Task: estimate the r2SCAN+SOC result for Sc4As3S (space group Cmmm) (-2% biaxial strain in the (001) plane).
Answer: density of states within about 0.2 eV of the Fermi level 0.226 states/eV per atom, energy relative to the unstrained cell 10.43 meV/atom and mean in-plane stress, positive in tension -4.336 GPa

Q: What does HSE06 hybrid DFT give for S2 Se3 Te1 Ti3 (space group P3m1) (+5.4% shear strain between [11-20] and [1-100])?
A: The density of states within about 0.2 eV of the Fermi level is 0.204 states/eV per atom.